According to PBEsol on r2SCAN geometries, an Os$_\text{Ni}$ center in Ni$_{2}$Si (Pnma) (the lowest of the inequivalent sites) (remark: not checked against measurements) has a heat of solution of osmium (references: bulk Os and bulk Ni) of 0.86 eV.
At the PBEsol on r2SCAN geometries level, Na on Nb's site in NbAl3 (I4/mmm) (rich limits set by the pure elements or spontaneous vacancies, ignoring other compounds) (remark: not checked against measurements) shows a dissolution energy of Na from bulk Na (Nb-rich) of 3.10 eV and a dissolution energy of Na from bulk Na (Al-rich) of 1.41 eV.